HISS gives an O vacancy in amorphous InGaZnO4 of low density (5.24 g/cm³) (remark: a learned potential made the glass; not checked against measurements) a σ[ε(+2/0)], site-to-site of 0.38 eV, a standard deviation of the (+2/0) charge transition level over sites, after any downhill hop in each charge state of 0.24 eV and a σ of ε(+2/0) over sites, both charges on the same site of 0.39 eV.
HISS predicts that oxygen interstitial (O_i) in a-In-Ga-Zn-O with In:Ga:Zn = 1:1:4 (remark: a learned potential made the glass; not checked against measurements, and a related check on crystals missed) has a σ[ε(0/-2)], site-to-site of 0.31 eV and a site-to-site spread (1σ) in the (0/-2) defect level position above E<sub>v</sub> of 0.29 eV.
HSE06 (relaxed in HSE06) gives hydrogen interstitial (H_i) in a-In-Ga-Zn-O with In:Ga:Zn = 1:4:1 (remark: a learned potential made the glass; not checked against measurements; the RPA puts such levels lower in energy; some of its traps are shallow in r2SCAN, and may ionise in a larger cell) a σ[ε(+1/-1)], site-to-site of 0.18 eV and a standard deviation of the (+1/-1) charge transition level over sites, after any downhill hop in each charge state of 0.16 eV.
HISS gives interstitial oxygen in amorphous Ga<sub>2</sub>O<sub>3</sub> (remark: a learned potential made the glass; not checked against measurements, and a related check on crystals missed) a σ[ε(0/-2)], site-to-site of 0.23 eV and a site-to-site spread (1σ) in the (0/-2) defect level position above E<sub>v</sub> of 0.28 eV.
HSE06 hybrid DFT predicts that hydrogen interstitial defect in a-Ga-Zn-O, Ga/Zn = 1/1 (remark: a learned potential made the glass; not checked against measurements; the RPA puts such levels lower in energy; some of its traps are shallow in r2SCAN, and may ionise in a larger cell) has a σ[ε(+1/-1)], site-to-site of 0.15 eV and a standard deviation of the (+1/-1) charge transition level over sites, after any downhill hop in each charge state of 0.14 eV.
HISS gives the chlorine-on-oxygen substitutional defect in amorphous indium-gallium-zinc oxide (In:Ga:Zn molar ratio of 3:2:1) (remark: a learned potential made the glass; not checked against measurements; some of its traps are shallow in r2SCAN, and may ionise in a larger cell) a σ[ε(+1/-1)], site-to-site of 0.36 eV.
HISS predicts that Cl on O's site in amorphous In-Ga-Zn oxide (In:Ga:Zn = 4:2:3) (remark: a learned potential made the glass; not checked against measurements; some of its traps are shallow in r2SCAN, and may ionise in a larger cell) has a σ[ε(+1/-1)], site-to-site of 0.25 eV.
r2SCAN meta-GGA gives N on O's site in amorphous In-Ga-Zn oxide (In:Ga:Zn = 3:1:1) (remark: a learned potential made the glass; not checked against measurements, and a related check on crystals missed; a single hole may be bound too weakly) a σ[ε(+1/0)], site-to-site of 0.30 eV, a σ[ε(0/-1)], site-to-site of 0.36 eV, a site-to-site spread (1σ) in the (+1/0) defect level position above E<sub>v</sub> of 0.27 eV and a site-to-site spread (1σ) in the (0/-1) defect level position above E<sub>v</sub> of 0.34 eV.
DD-PBE0 predicts that a substitutional H on an O site in amorphous gallium zinc oxide (Ga/Zn = 5/1) (remark: a learned potential made the glass; not checked against measurements) has a σ[ε(+1/-1)], site-to-site of 0.27 eV and a standard deviation of the (+1/-1) charge transition level over sites, after any downhill hop in each charge state of 0.22 eV.
r2SCAN meta-GGA gives the chlorine-on-oxygen substitutional defect in amorphous indium-gallium-zinc oxide (In:Ga:Zn molar ratio of 2:3:1) (remark: a learned potential made the glass; not checked against measurements; some of its traps are shallow in r2SCAN, and may ionise in a larger cell) a σ[ε(+1/-1)], site-to-site of 0.38 eV.
HISS gives one H atom captured in an O vacancy in a-InGaZnO_x (In:Ga:Zn = 2:1:3) (remark: a learned potential made the glass; not checked against measurements; leaves out sites that trap nothing; some of its traps are shallow in r2SCAN, and may ionise in a larger cell) a σ[ε(+1/-1)], site-to-site of 0.28 eV and a standard deviation of the (+1/-1) charge transition level over sites, after any downhill hop in each charge state of 0.32 eV.
DD-PBE0 gives two H at a single O vacancy site in amorphous In Ga Zn oxide with In, Ga and Zn in the atomic ratio 10:1:1 (remark: a learned potential made the glass; not checked against measurements) a σ[ε(+2/0)], site-to-site of 0.17 eV and a standard deviation of the (+2/0) charge transition level over sites, after any downhill hop in each charge state of 0.25 eV.
HISS gives interstitial H in amorphous In-Ga-Zn oxide (In:Ga:Zn = 1:2:1) (remark: a learned potential made the glass; not checked against measurements; some of its traps are shallow in r2SCAN, and may ionise in a larger cell) a σ[ε(+1/-1)], site-to-site of 0.25 eV and a standard deviation of the (+1/-1) charge transition level over sites, after any downhill hop in each charge state of 0.26 eV.
r2SCAN meta-GGA predicts that an O vacancy holding two H in amorphous In-Ga oxide (In:Ga = 3:1) (remark: a learned potential made the glass; not checked against measurements; the RPA puts such levels lower in energy) has a σ[ε(+2/0)], site-to-site of 0.16 eV and a standard deviation of the (+2/0) charge transition level over sites, after any downhill hop in each charge state of 0.14 eV.
HSE06 (relaxed in HSE06) gives interstitial H in amorphous In-Ga oxide (In:Ga = 2:1) (remark: a learned potential made the glass; not checked against measurements; the RPA puts such levels lower in energy; some of its traps are shallow in r2SCAN, and may ionise in a larger cell) a σ[ε(+1/-1)], site-to-site of 0.24 eV and a standard deviation of the (+1/-1) charge transition level over sites, after any downhill hop in each charge state of 0.23 eV.
HSE06 (relaxed in HSE06) predicts that oxygen interstitial defect in a-In-Zn-O, In/Zn = 1/1 (remark: a learned potential made the glass; not checked against measurements, and a related check on crystals missed) has a σ[ε(-1/-2)], site-to-site of 0.20 eV and a site-to-site spread (1σ) in the (-1/-2) defect level position above E<sub>v</sub> of 0.18 eV.